- HgZn2F6 (space group Pmn21): HSE06 calculated energy gap 3.34 eV